* gas-phase ion-pair dissociation e⁻ + WCl2Br2 → WCl2Br⁺ + Br⁻ + e⁻: PBE0-D3(BJ)//ωB97X-D3(BJ) (remark: not checked against measurements; a ground state's spin is unsure) minimum energy thermochemically required for the reaction at 0 K 8.13 eV
* dissociative electron attachment to gas-phase InCl2(PH3) yielding InCl(PH3)⁻ + Cl: r2SCAN-D4//ωB97X-D3(BJ) (remark: not checked against measurements) minimum energy thermochemically required for the reaction at 0 K 1.82 eV
* the gas-phase dissociative ionization e⁻ + Mo(cod)(CO)3 → Mo(cod)(CO)2 + CO⁺ + 2 e⁻, cod: 1,5-cyclooctadiene: PBE0-D3(BJ)//ωB97X-D3(BJ) (remark: not checked against measurements) minimum energy thermochemically required for the reaction at 0 K 16.03 eV
* the gas-phase dissociative electron attachment e⁻ + Mo(OMe) → Mo⁻ + OCH3: CCSD(T)//ωB97X-D3(BJ) (remark: not checked against measurements) minimum energy thermochemically required for the reaction at 0 K 2.36 eV